[r2SCAN] kotoite-type Mg₃(BO₃)₂(101) surface: surface energy σ = 0.92 J/m²
[r2SCAN] Li₄Be₃O₅(100) surface (C2, monoclinic): surface energy σ = 0.84 J/m²
[r2SCAN] CsRa₄B₃N₆(110) surface (Im3̄m, cubic) (remark: may be polar): surface energy σ = 0.63 J/m²
[PBEsol] half-Heusler TiIrAs(331) surface (remark: may be polar): surface energy σ = 2.02 J/m²